Simulation summary

crystal; system; functional; remark; result
amorphous Al2O3 surface with an OH density of 7.2 nm⁻²; "reaction [C4H12NSi]* + Mo(cht)(CO)3 → [C4H12NSi]Mo(cht)(CO)2* + CO (Mo(cht)(CO)3 = tricarbonyl(cycloheptatriene)molybdenum) at a full inhibitor layer of bis(dimethylamino)dimethylsilane (bound by SiMe2(NMe2)2 + H* → SiC4H12N* + C2H7N; 1.8 per nm²), less one molecule per cell,, 1.11 nm² cell, gas at 10 Pa"; transition-state theory on ωB97M-V//r2SCAN+rVV10; "not checked against measurements; from a constrained structure, not a true saddle; one patch of a glass that a learned potential made; the constraint may raise the top; the slab has a lower form; with estimated vibrations"; lg(k/s⁻¹) for the reaction starting from the adsorbed state, 250 °C -2.6
amorphous SiO2 surface with an OH density of 4.1 nm⁻²; "reaction MoOF4 → MoOF3* + F* at a full inhibitor layer of acetic acid (bound by AcOH + OH* → C2H3O2* + H2O; 3.4 per nm²), 1.45 nm² cell, gas at 10 Pa"; transition-state theory on rev-vdW-DF2//r2SCAN+rVV10; "not checked against measurements; one patch of a glass that a learned potential made; the slab has a lower form; with estimated vibrations"; lg(k/s⁻¹) for the reaction starting from the adsorbed state, 400 °C 0.8
W(110) (clean surface); "reaction [CH2O]* + Hf(NMe2)4 → NMe2* + [CH2O]Hf(NMe2)3* (Hf(NMe2)4 = tetrakis(dimethylamido)hafnium) at a full inhibitor layer of trimethoxy(propyl)silane (bound by Si(nPr)(OMe)3 → SiC5H13O2* + CH2O* + ½ H2; 2.0 per nm²), 1.48 nm² cell, gas at 10 Pa"; transition-state theory on optB88-vdW//r2SCAN+rVV10; "not checked against measurements; an unconfirmed saddle; with estimated vibrations"; lg(k/s⁻¹) for the reaction starting from the adsorbed state, 250 °C -11.9
Ru(0001) (clean surface); "reaction [C6H17N2Si]* + Hf(MeCp)2Me(OMe) → Me* + [C6H17N2Si]Hf(MeCp)2(OMe)* (Hf(MeCp)2Me(OMe) = methoxo(methyl)bis(methylcyclopentadienyl)hafnium) at a full inhibitor layer of bis(dimethylamino)dimethylsilane (bound by SiMe2(NMe2)2 → SiC6H17N2* + ½ H2; 1.9 per nm²), 1.57 nm² cell, gas at 10 Pa"; transition-state theory on optB88-vdW//r2SCAN+rVV10; "not checked against measurements; an unconfirmed saddle; with estimated vibrations"; lg(k/s⁻¹) for the reaction starting from the adsorbed state, 250 °C -6.8
amorphous HfO2 surface with an OH density of 6.7 nm⁻²; reaction HfCp2Me2 → Hf(C5H5)2Me* + Me* (HfCp2Me2 = bis(cyclopentadienyl)dimethylhafnium), 1.19 nm² cell, gas at 10 Pa; transition-state theory on ωB97M-V//r2SCAN+rVV10; "r2SCAN+rVV10 missed its lab check on sticking probabilities; a lower path may exist; one patch of a glass that a learned potential made; with estimated vibrations"; lg(k/s⁻¹) for the reaction starting from the adsorbed state, 250 °C -1.2
bare Mo(110); "reaction [C4H9S]* + Mo(C6H6)2 → [C4H9S]Mo(C6H6)* + C6H6 at a full inhibitor layer of butanethiol (bound by BuSH → C4H9S* + ½ H2; 5.9 per nm²), 1.54 nm² cell, gas at 10 Pa"; transition-state theory on optB88-vdW//r2SCAN+rVV10; "not checked against measurements; a structure isn't fully relaxed; from a constrained structure, not a true saddle; with estimated vibrations"; lg(k/s⁻¹) for the reaction starting from the adsorbed state, 250 °C -52.9
amorphous Si3N4 with 4.3 NH2 and 4.3 NH per nm²; "reaction [C5H9O2]* + Hf(NMe2)4 → NMe2* + [C5H9O2]Hf(NMe2)3 (Hf(NMe2)4 = tetrakis(dimethylamido)hafnium) at a full inhibitor layer of pivalic acid (bound by tBuCOOH + NH2* → C5H9O2* + NH3; 3.4 per nm²), less one molecule per cell,, 1.16 nm² cell, gas at 10 Pa"; transition-state theory on HSE06-D3(BJ)//r2SCAN+rVV10; "not checked against measurements; from a constrained structure, not a true saddle; its edge-sharing tetrahedra may be unusually reactive; one patch of a glass that a learned potential made; the slab has a lower form; with estimated vibrations"; lg(k/s⁻¹) for the reaction starting from the adsorbed state, 250 °C -28.5